Simulation summary

compound & space group & case & method & remark & result \\
\hline
2H-MoS$_{2}$ & P6$_{3}$/mmc, No. 194 & C–Se complex ($\mathrm{C_{S}}$–$\mathrm{Se_{S}}$), 2H polytype, at the measured lattice, charge 0, atom: Mo with 1 C at 2.02 Å, 4 S at 2.40 to 2.41 Å and 1 Se at 2.55 Å, 2.0 Å from the defect & HSE06 ΔSCF on r²SCAN geometries & such values missed their lab check, which had only other elements & core-level Mo 3d binding-energy shift (relative to the perfect crystal) -0.22 eV \\
bixbyite In$_{2}$O$_{3}$ & - & C–Mo complex ($\mathrm{C_{O}}$–$\mathrm{Mo_{In}}$), charge +3, on the In site with 6 O at 2.18 Å, atom: Mo with 1 C at 1.82 Å and 5 O at 2.02 to 2.13 Å, part of the defect & PBEsol ΔSCF on r²SCAN geometries & such values missed their lab check, which had only other elements; less sure, as charge may have moved towards the hole & core-level Mo 3d binding-energy shift (relative to Mo on In's site at charge +3) -2.07 eV \\